Crystal & Space group & Theory & Energy relative to the composition-weighted average of Sr₂RuH₆ and Ca₂RuH₆ in their Fm3̄m forms [meV atom⁻¹] \\
\hline
CaH₆RuSr & F4̄3m & RPA@r2SCAN & 10.17 \\